Computed values

gas-phase reaction SbO(OH)₂⁻ → SbO(OH)⁻ + OH by ωB97M-V//ωB97X-D3(BJ) (remark: not checked against measurements) => dissociation energy at 0 K 3.92 eV
the reaction MoO2F* → MoO2* + F* on Mo(110) by RPBE//rev-vdW-DF2 => activation barrier from the adsorbed reactant 0.79 eV
Cd at the Σ9 symmetric tilt grain boundary with [11̄0] tilt axis and (221) habit plane in fcc Al, areal solute density 1/0.96 nm⁻² by r²SCAN (remark: not checked against measurements) => free-surface segregation energy from a substitutional site in bulk Al (negative if bound) (solute at its most stable site on either fracture surface) -0.89 eV
bare (0001) surface of α-Al₂O₃, N atom (bonded to C and W) of intact adsorbed W(NtBu)2(NMe2)2, adsorbed at a surface density of 0.73 × 10¹⁴ per cm² by r2SCAN on r2SCAN+rVV10 geometries => Bader charge of N (ground state) -1.06 e
a-InGaZnO₄ (cooling rate 270 K/ps), O atom (of a hydroxyl; neighbours Ga at 1.89 Å (which has 4 O), Zn at 2.00 Å (4 O), In at 2.48 Å (6 O); H at 1.017 Å; 1.02 Å from the defect) at interstitial H (charge +1; as a hydroxyl; nearest metals Zn at 2.4 Å, In at 2.6 Å, Ga at 2.6 Å, In at 2.8 Å and In at 2.9 Å) by r2SCAN with half a core hole (remark: such values missed their lab check; a learned potential made the glass) => shift of the onset of the O K-edge absorption (relative to the same atom without the defect) 1.89 eV, shift of the centroid of the O K-edge absorption (relative to the same atom without the defect) 1.91 eV
Y/Ta co-substituted Pca2₁ Hf₀.₅Zr₀.₅O₂ (Y on 12.5% of cation sites, Ta on 12.5% of cation sites), 0 GPa, one Hf₁₂Zr₁₂Y₄Ta₄O₆₄ quasirandom supercell, spatially uniform +P to −P switching, cross-plane oxygen motion through Pbcm by r2SCAN+rVV10 (remark: not checked against measurements) => switching barrier 136.1 meV per formula unit, energy of the reversed state relative to the start, with the dopants left in place 0.1 meV per formula unit, spontaneous polarization (half the charge switched along c) 67.5 μC/cm²
OSG network (SiCOH) of composition Si₃₂C₁₆O₄₈H₃₂ whose bridging units are 25% CH₂, reaction Si-O + H2O → Si-OH + H-O of one molecule with one Si-O bond, attack at the Si of one SiO2C2 unit, 1.64 Å bond taken as typical, leaving O shared by 2 Si with a bridging angle of 131° by r2SCAN+rVV10 (remark: this method missed its lab check on reaction energies; the glass is a bond-switching model) => free energy of reaction (each gas at 1 bar, 25 °C) 1.36 eV, free energy of reaction (each gas at 1 bar, 400 °C) 1.96 eV, free energy of reaction (each gas at 1 bar, 900 °C) 2.71 eV
a (001) superlattice of perovskite SrTiO3 and BaZrO3, 3 and 1 cation planes in turn, stress-free by PBEsol (remark: not checked against measurements) => energy relative to 0.75 perovskite SrTiO3 + 0.25 perovskite BaZrO3 96.3 meV per formula unit
amorphous In-Ga-Zn oxide (In:Ga:Zn = 2:1:1), O atom (bonded to 1 In, 1 Ga and 1 Zn; to 1 In, 1 Ga and 2 Zn without the defect; 2.65 Å from the defect) at an O vacancy holding two H (charge 0; as two H on metals; the missing O was bonded to 1 In, 1 Ga and 1 Zn; nearest metals Zn at 1.5 Å, Ga at 2.0 Å, In at 2.2 Å, Ga at 2.8 Å and Zn at 3.7 Å) by LAK on r2SCAN geometries (remark: such values missed their lab check; a learned potential made the glass) => quadrupole coupling C_Q of ¹⁷O 3.88 MHz
a 2-atom Bi cluster on bare θ-TaN(0001), ending in Ta, unreacted with the surface by RPBE (remark: the same calculation in r2SCAN+rVV10 missed its lab check) => energy of the heaped or upright form less the flat-lying form 3.67 eV
gaseous trimethoxy(propyl)silane (Si(nPr)(OMe)3), C atom (bonded to 2 H, C and Si), isolated, in vacuum by PBEsol ΔSCF on r2SCAN+rVV10 geometries => core-level C 1s binding energy (from the vacuum level, calibrated to one measured line) 289.89 eV, core-level C 1s binding-energy shift (relative to C bonded to 4 H in gaseous CH4) -0.95 eV
[Cd(HO₂)(H₂O)₅]⁺ dissolved in water, octahedral, singlet, ligand bound by 1 O, protonated at O; ligand, in any protonation state: peroxide by ωB97M-V/SMD//B3LYP-D4 with no outer waters (remark: a structure keeps a stray imaginary mode) => intrinsic atomic orbital charge on Cd 1.58 e, intrinsic atomic orbital charge on the HO2 ligand -0.80 e, mean intrinsic atomic orbital charge per water ligand 0.04 e, intrinsic atomic orbital charge on the most positive H 0.432 e
diamond cubic Si (space group Fd-3m), interstitial K, charge +1 by PBEsol => distance from K to Si (the 4 nearest Si) 2.57 Å, stretching force constant between K and Si (the 4 nearest Si) 6.2 eV/Å², distance from K to Si (the 5th to 10th nearest Si) 2.82 Å, stretching force constant between K and Si (the 5th to 10th nearest Si) 3.3 eV/Å²
an isolated pair of neutral Cl and Fe atoms, lowest electronic state found by scalar-relativistic r2SCAN => highest occupied orbital energy (0.2 Å apart) -4.16 eV, highest occupied orbital energy (0.25 Å apart) -4.44 eV, highest occupied orbital energy (0.3 Å apart) -3.53 eV, highest occupied orbital energy (0.35 Å apart) -3.03 eV, highest occupied orbital energy (0.4 Å apart) -4.43 eV, highest occupied orbital energy (0.45 Å apart) -4.49 eV
zinc-blende InP (space group F-43m), vacancy of P, net spin 1 μB at charge +2 and 0 μB at charge +1 by r²SCAN (remark: one charge is never the lowest (negative U); one charge would lose its carrier to a band; this method missed its lab check) => transition level above valence band (+2/+1) -0.20 eV, transition level below conduction band (+2/+1) 1.23 eV
SiH₂I₂* dissociation into SiH₂I* and I* on the Si-terminated C49-TiSi₂(021) surface (a < c < b) by optB88-vdW//rev-vdW-DF2 (remark: not checked against measurements) => reaction energy (each species adsorbed separately) -1.47 eV